DFT results

1. surface reaction IrF<sub>5</sub>(ads) + AlH<sub>3</sub>F(ads) → IrHF<sub>5</sub>(ads) + AlH<sub>2</sub>F(ads) on Al/Ir-terminated IrAl(110): RPBE//rev-vdW-DF2 (remark: this method puts whole depositions too far uphill; a bond is so stretched that an adsorbate may be little more than its pieces) reaction energy (each species adsorbed separately) 0.42 eV
2. H/Ge(100)-(2×1) at one H per dimer atom, reaction GeH4 → GeH3* + H*, 1.28 nm² supercell, gas pressure 10 Pa: transition-state theory on optB88-vdW//r2SCAN+rVV10 (remark: r2SCAN+rVV10 missed its lab check on sticking probabilities; with estimated vibrations) log10 of the rate constant of the reaction from the adsorbed state in s⁻¹ (250 °C) -2.7